DFT results

Q: What does rVV10 give for GaBr$_{2}$I in P-1, No. 2 (at 2 gigapascals)?
A: The calculated band gap is 1.99 eV.

Task: estimate the TM result for KNaCa$_{2}$Cl$_{2}$Br$_{4}$ in Amm2, No. 38.
Answer: volume 28.4 Å³/atom